When orthorhombic Ra3AsI3 (Pmmm, orthorhombic) is calculated with HSE06, the theoretical E_g is 1.82 eV. When orthorhombic NaOH (Ama2, orthorhombic) is calculated with HSE06, the theoretical E_g is 5.69 eV. We ran HSE06 on monoclinic NbOBrF2 (Pc, monoclinic) and found that its theoretical E_g is 2.29 eV. We ran HSE06 on tetragonal CsAgF2 (I4/mcm, tetragonal) and found that its theoretical E_g is 2.84 eV.